Simulation summary

When an antiparallel HfSe2 homobilayer switching from AbC AcB to AbC BaC stacking by interlayer sliding (with -4% biaxial strain applied, stacking notation starts at the bottom, capitals mark anions) is calculated with optB86b-vdW (remark: not checked against measurements; rough, as the gap is nearly or fully closed; sensitive to the choice of valence shells), the shear domain wall energy (Frenkel-Kontorova model) is 0.634 eV/nm, the EDW (tensile wall, FK model) is 1.050 eV/nm and the tensile domain wall thickness in the FK model is 7.37 nm. When parallel bilayer MoS2 on the sliding pathway with initial state AbA BcB and final state AbA CaC (at 0.5 GPa vertical pressure, sites listed from the bottom up, capitals for anions) is calculated with r²SCAN+rVV10 (remark: not checked against measurements), the shear domain wall energy (Frenkel-Kontorova model) is 1.001 eV/nm, the EDW (tensile wall, FK model) is 1.633 eV/nm and the tensile domain wall thickness in the FK model is 6.17 nm.